First-principles data

Au1 Bi1 Ca1 (space group No. 36), gold-site cadmium (CdAu), 1 in 8 | rev-vdW-DF2 | average DOS within approximately ±0.4 eV of the Fermi level 0.341 states/eV per atom
F6 Fe1 Li1 Tl2 (space group No. 225), neutral iron monovacancy (VFe), 40-atom cell, from the pure elements | DFT-r2SCAN | defect formation energy 6.75 eV
Ag8 In2 Mg1(100) slab (space group No. 12), 13.9 Å film | DFT-r2SCAN | work function φ 4.18 eV
Cr1 Hf4 N4 (space group No. 87) | PBEsol+DMFT | max. long-lived d moment (PM state) 0.926 Bohr magnetons | instantaneous d-shell moment (maximum over sites) 2.191 Bohr magnetons | m*/m_band 1.837